a Ga dangling bond (backed by three N) with added Cl near the interface of Al2O3 on Al0.25Ga0.75N(0001), 0.8 Å into the Al0.25Ga0.75N from interface 1, the Ga face, (0001), of Al0.25Ga0.75N against Al2O3 by TASK (remark: one site in one model; shallow levels aren't counted; a lower structure may be missing) -> thermodynamically stable charge state for all Fermi levels in the Al0.25Ga0.75N gap 0.00 e